r²SCAN run on reduced-density amorphous InGaZnO4 (ρ = 4.75 g cm⁻³), Zn atom (with a share of the trapped electrons; neighbours O at 1.83 and 1.87 Å; nearest metal In at 2.59 Å; 2.25 Å from the defect) at an O vacancy (charge 0; the missing O was bonded to 2 In and 1 Zn; nearest metals In at 1.8 Å, Zn at 2.2 Å, In at 2.5 Å, Ga at 3.3 Å and In at 3.6 Å) (remark: not checked against measurements; a learned potential made the glass; includes a lasting rearrangement of the glass; with the core hole its sign may differ) finished: initial-state ΔBE(Zn 1s) vs. the Zn mean in the defect-free film = 0.79 eV, initial-state contribution to the Zn 1s binding energy shift, referenced to the same atom with no defect present = 0.38 eV
ωB97M-V//ωB97X-D3(BJ) run on gas-phase dissociation GeF4(OMe2)⁺ (in loosely held pieces) → GeF4⁺ + Me2O (remark: not checked against measurements) finished: ΔE of dissociation at 0 K = 5.14 eV